DFT results

The (110) surface of MgRuRhSi (F-43m) (8.4 Å film) was studied in BEEF-vdW, where its calculated Eg equals 0.00 eV.

Within HSE06+D3(BJ), Ga4TeSeS2 (Cm, #8) is found to have a calculated Eg of 1.84 eV.

the cesium ruthenium arsenide CsRu2As2 (I4/mmm, #139) was studied in DFT-HSE06, where its calculated Eg equals 0.00 eV.

Within DFT-PBEsol, Y2NBr3 (C2/m, #12) is found to have a calculated Eg of 1.80 eV.

Within vdW-DF-C09, ZnCd3Ge4N8 (P1) is found to have a calculated Eg of 1.26 eV.

Within DFT-HSE06, orthorhombic BaVS3 (110) (17.2 Å thick) (remark: doubtful) is found to have a calculated Eg of 0.42 eV.

Within DFT-HSE06, Sr3AsBi (100) (Pmmn, #59) (9.6 Å thick) is found to have a calculated Eg of 0.75 eV.

The (110) facet of Ag-In compound Ag8In3 (C2/m, #12) (7.4 Å thick) was studied in DFT-HSE06, where its calculated Eg equals 0.00 eV.